DFT results

Calculations on the (100) surface plane of Zn₃SSe₂ (I4̄m2) (3.9 Å slab) with GGA-PBEsol yield a surface energy per unit area of 0.36 J m-2.
With r²SCAN, we obtain for the (100) surface plane of perovskite CuRbF₃ (I4/mcm) (5.9 Å slab) a surface energy per unit area of 0.39 J m-2.
With HSE06, we obtain for the (112̄0) surface plane of Ga₄NP₂As (P3m1) (5.6 Å slab) (remark: doubtful: it includes the strain energy of another functional's geometry) a surface energy per unit area of 0.52 J m-2.
Calculations on the (101) surface plane of ZnNi₂Y₃ (P4/mmm) (12.9 Å slab) with MS0 (remark: doubtful: it includes the strain energy of another functional's geometry) yield a surface energy per unit area of 1.50 J m-2.